Simulation summary

We ran PET-MAD-S 1.6 (machine-learned potential) on β-Si3N4 (initial structure: P63/m) and found that its relative total energy (P31c phase taken as zero) is -1.60 meV atom⁻¹.